First-principles data

When a Ga atom (neighbours O at 1.81, 1.83 and 1.85 Å; H at 1.64 Å; nearest metal Zn at 2.74 Å; 1.64 Å from the defect) at an O vacancy holding one H (charge -1; as H on metal; the missing O was bonded to 2 Ga and 1 Zn; nearest metals Ga at 1.8 Å, Ga at 1.9 Å, Zn at 2.4 Å, Zn at 3.1 Å and Zn at 3.3 Å) in InGaZnO4 in a low-density amorphous state at 5.24 g/cm³ is calculated with r2SCAN (remark: not checked against measurements; a learned potential made the glass; metals trap two of the electrons, and in HSE06 such forms are almost never as stable as charge +1; without the cell's charged background, about 0.2 eV higher per unit of positive charge; with the core hole its sign may differ), the initial-state Ga 1s core-level shift (CLS) from the mean Ga binding energy in the defect-free film is 0.36 eV and the defect-induced initial-state shift in the Ga 1s binding energy of the same atom is 0.69 eV.